First-principles data

| crystal | system | theory | result |
|---|---|---|---|
| an isolated pair of neutral He and Hg atoms | lowest electronic state found | scalar-relativistic r2SCAN | E(HOMO) at a distance of 0.8 Å -3.77 eV; E(HOMO) at a distance of 0.9 Å -3.78 eV; E(HOMO) at a distance of 1 Å -3.88 eV; E(HOMO) at a distance of 1.1 Å -4.09 eV; E(HOMO) at a distance of 1.2 Å -4.39 eV; E(HOMO) at a distance of 1.3 Å -4.73 eV |
| pair of neutral O and K atoms in vacuum | in the lowest electronic state located | scalar-relativistic r2SCAN | E(HOMO) at a distance of 1.4 Å -3.70 eV; E(HOMO) at a distance of 1.5 Å -4.44 eV; E(HOMO) at a distance of 1.6 Å -5.12 eV; E(HOMO) at a distance of 1.8 Å -4.60 eV |